Simulation summary

(10-10) La2Rh3Ge surface [P63/mmc, no. 194], 14.6-Å-thick slab by rev-vdW-DF2 -> DOS within ~0.2 eV of EF 0.664 states/eV per atom
(110) ScAu2Al surface [Fm-3m, no. 225], 4.6-Å-thick slab by DFT-PBEsol (remark: doubtful) -> DOS within ~0.2 eV of EF 0.520 states/eV per atom
Nb2Ru [P-3m1, no. 164] by AM05 -> DOS within ~0.2 eV of EF 0.491 states/eV per atom
(11-20) TaNbInC surface [P-6m2, no. 187], 7.9-Å-thick slab by SG4 -> DOS within ~0.2 eV of EF 0.718 states/eV per atom
(110) Hf3TiIn surface [Cmcm, no. 63], 8.1-Å-thick slab by vdW-DF3-opt2 -> DOS within ~0.2 eV of EF 1.460 states/eV per atom
(10-10) RuB surface [P63/mmc, no. 194], 4.9-Å-thick slab by HSE12s -> DOS within ~0.2 eV of EF 0.428 states/eV per atom
(100) Ca2Pt2Pd2P3 surface [I-4m2, no. 119], 8.2-Å-thick slab by optB88-vdW -> DOS within ~0.2 eV of EF 0.498 states/eV per atom
SrNbO3 [R-3c, no. 167] by DFT-PBEsol -> DOS within ~0.2 eV of EF 0.264 states/eV per atom
ScZr4N5, thin film exposing the (110) face, t_film ≈ 10 Å, surface ∥ parent {210}_cubic, outermost N → O by DFT-PBEsol -> DOS within ~0.2 eV of EF 0.445 states/eV per atom
ScCoC2, thin film exposing the (100) face, approximately 12 Å thick, with Ni on the outermost Co sites by DFT-PBEsol -> DOS within ~0.2 eV of EF 0.361 states/eV per atom
FeCoGa [I4mm] by DFT-HSE06 -> DOS within ~0.2 eV of EF 0.388 states/eV per atom, spin polarisation near the Fermi level -47.47 %, maximum local spin moment 3.059 μ_B
(10-10) ZrTiSn surface [P-62m, no. 189], 6.4-Å-thick slab by DFT-HSE06 -> DOS within ~0.2 eV of EF 1.079 states/eV per atom
CoPt2Al4 [R-3m], (0001) surface, 6.8 Å film by LDA (VWN) (remark: doubtful: the average over energy may be far from the value at the Fermi level itself, and can even change the other way) -> DOS within ~0.2 eV of EF 0.211 states/eV per atom
(101) Hf4FeSi surface [P4/mcc, no. 124], 8.2-Å-thick slab by DFT-PBEsol -> DOS within ~0.2 eV of EF 1.141 states/eV per atom
(010) Ba3Ga2Ge2 surface [Immm, no. 71], 5.0-Å-thick slab by DFT-HSE06 -> DOS within ~0.2 eV of EF 0.932 states/eV per atom
Ga2S2Te [R-3m], sheet, 1 layer by LDA (VWN) -> DOS within ~0.2 eV of EF 0.253 states/eV per atom